r2SCAN+U predicts that CuFe3O5 (P-62m) has a K_0 of 95 GPa.